First-principles data

DFT (r2SCAN) gives As at the Σ9 (114)[1-10] symmetric tilt grain boundary in bcc Mo (substituting for Mo 2.1 Å from the boundary plane, one solute atom per 0.84 nm²) (remark: this method missed its lab check) a solute binding energy relative to a substitutional site in bulk Mo, negative if bound of -0.72 eV.